Calculated properties

When a neutral Ni antisite on the Mo site in tetragonal Ni$_{2}$MoSi$_{2}$ (P4/mbm, No. 127) (30-atom supercell, elemental reference states) is calculated with DFT-r2SCAN, the ΔE$_{f}$ is 0.58 eV.
When the (100) surface of CaCo2B2N (I4/mmm) (5.1 Å film) is calculated with DFT-HSE06, the magnetic moment is 0.56 μB per atom.
We ran PBEsol+SOC on cubic Co(111) surface (Fm-3m, No. 225) (thickness t = 4.0 Å) and found that its work function is 5.15 eV. Experimentally, Co (fcc, Fm-3m) has a work function of 5 eV.
We ran SOGGA on Cr2O3 (Immm) (remark: not the ground state) and found that its largest atomic spin magnetic moment is 2.814 μ_B. In the lab, Cr2O3 (corundum, R-3c) shows an ordered moment of 2.76 μB (for Cr).